Within DFT (r2SCAN), ordered HfNi2Ga0.5Al0.5 (P-3m1, #164) (remark: metallic, and in good metals electrons carry most of the heat) is found to have a bulk over shear modulus of 2.24, a longitudinal sound speed of 5.21 km/s, a transverse sound speed of 2.75 km/s, a mean sound speed of 3.08 km/s, a Debye temperature of 379 K and a minimum lattice thermal conductivity of 1.0 W/(m K).
Within DFT (r2SCAN), Sm2Ta2O7Cl2 (C2/m, #12) is found to have a bulk over shear modulus of 2.24, a longitudinal sound speed of 5.52 km/s, a transverse sound speed of 2.92 km/s, a mean sound speed of 3.26 km/s, a Debye temperature of 399 K and a minimum lattice thermal conductivity of 1.1 W/(m K).
MnPt5 (P4/mmm) was studied in DFT (r2SCAN) (remark: metallic, and in good metals electrons carry most of the heat), where its bulk over shear modulus equals 3.33, its longitudinal sound speed equals 4.18 km/s, its transverse sound speed equals 1.93 km/s, its mean sound speed equals 2.18 km/s, its Debye temperature equals 263 K and its minimum lattice thermal conductivity equals 0.73 W/(m K).
Ba2CaB6O12 (R-3c) was studied in DFT (r2SCAN), where its bulk over shear modulus equals 2.66, its longitudinal sound speed equals 4.85 km/s, its transverse sound speed equals 2.43 km/s, its mean sound speed equals 2.72 km/s, its Debye temperature equals 349 K and its minimum lattice thermal conductivity equals 1.0 W/(m K).
Within DFT (r2SCAN), La2NiRu3 (R-3m, #166) (remark: metallic, and in good metals electrons carry most of the heat) is found to have a bulk over shear modulus of 5.10, a longitudinal sound speed of 4.27 km/s, a transverse sound speed of 1.69 km/s, a mean sound speed of 1.91 km/s, a Debye temperature of 216 K and a minimum lattice thermal conductivity of 0.61 W/(m K).
Within DFT (r2SCAN), Zr3Ru2Cu (P4/mmm, #123) (remark: metallic, and in good metals electrons carry most of the heat) is found to have a bulk over shear modulus of 2.40, a longitudinal sound speed of 5.45 km/s, a transverse sound speed of 2.82 km/s, a mean sound speed of 3.16 km/s, a Debye temperature of 363 K and a minimum lattice thermal conductivity of 0.92 W/(m K).
Y6RuTe2 (P-62m, #189) was studied in r2SCAN+rVV10 (remark: metallic, and in good metals electrons carry most of the heat), where its bulk over shear modulus equals 2.29, its longitudinal sound speed equals 4.06 km/s, its transverse sound speed equals 2.14 km/s, its mean sound speed equals 2.39 km/s, its Debye temperature equals 238 K and its minimum lattice thermal conductivity equals 0.52 W/(m K).
Within DFT (r2SCAN), calcium zinc oxysulfide (P63mc, #186) is found to have a bulk over shear modulus of 2.07, a longitudinal sound speed of 5.90 km/s, a transverse sound speed of 3.20 km/s, a mean sound speed of 3.57 km/s, a Debye temperature of 411 K and a minimum lattice thermal conductivity of 1.0 W/(m K).
Within DFT (r2SCAN), YTiC2 (P63/mmc, #194) (remark: metallic, and in good metals electrons carry most of the heat) is found to have a bulk over shear modulus of 1.41, a longitudinal sound speed of 8.17 km/s, a transverse sound speed of 4.93 km/s, a mean sound speed of 5.45 km/s, a Debye temperature of 692 K and a minimum lattice thermal conductivity of 1.8 W/(m K).
Hf4AlSi (I422) was studied in DFT (r2SCAN) (remark: metallic, and in good metals electrons carry most of the heat), where its bulk over shear modulus equals 1.51, its longitudinal sound speed equals 4.75 km/s, its transverse sound speed equals 2.82 km/s, its mean sound speed equals 3.12 km/s, its Debye temperature equals 346 K and its minimum lattice thermal conductivity equals 0.80 W/(m K).
Within DFT (r2SCAN), CsCl-type thorium monoselenide (remark: metallic, and in good metals electrons carry most of the heat) is found to have a bulk over shear modulus of 1.86, a longitudinal sound speed of 4.05 km/s, a transverse sound speed of 2.27 km/s, a mean sound speed of 2.52 km/s, a Debye temperature of 258 K and a minimum lattice thermal conductivity of 0.56 W/(m K).
Within DFT (r2SCAN), Y7Ir2Te2 (Imm2, #44) (remark: metallic, and in good metals electrons carry most of the heat) is found to have a bulk over shear modulus of 2.10, a longitudinal sound speed of 3.97 km/s, a transverse sound speed of 2.15 km/s, a mean sound speed of 2.39 km/s, a Debye temperature of 238 K and a minimum lattice thermal conductivity of 0.51 W/(m K).
MgMn4O8 (Pc, #7) was studied in r2SCAN+U, where its bulk over shear modulus equals 2.34, its longitudinal sound speed equals 7.00 km/s, its transverse sound speed equals 3.65 km/s, its mean sound speed equals 4.09 km/s, its Debye temperature equals 547 K and its minimum lattice thermal conductivity equals 1.6 W/(m K).
Within DFT (r2SCAN), ordered ScRh2Ge0.5Si0.5 (Amm2, #38) (remark: metallic, and in good metals electrons carry most of the heat) is found to have a bulk over shear modulus of 2.33, a longitudinal sound speed of 5.77 km/s, a transverse sound speed of 3.01 km/s, a mean sound speed of 3.37 km/s, a Debye temperature of 405 K and a minimum lattice thermal conductivity of 1.1 W/(m K).
Y3Mg3PtCuAl (P-6, #174) was studied in DFT (r2SCAN) (remark: metallic, and in good metals electrons carry most of the heat), where its bulk over shear modulus equals 2.27, its longitudinal sound speed equals 4.53 km/s, its transverse sound speed equals 2.39 km/s, its mean sound speed equals 2.67 km/s, its Debye temperature equals 283 K and its minimum lattice thermal conductivity equals 0.66 W/(m K).
La2Sc2CBi2 (I4/mmm, #139) was studied in r2SCAN+rVV10 (remark: metallic, and in good metals electrons carry most of the heat), where its bulk over shear modulus equals 1.74, its longitudinal sound speed equals 4.14 km/s, its transverse sound speed equals 2.36 km/s, its mean sound speed equals 2.62 km/s, its Debye temperature equals 265 K and its minimum lattice thermal conductivity equals 0.57 W/(m K).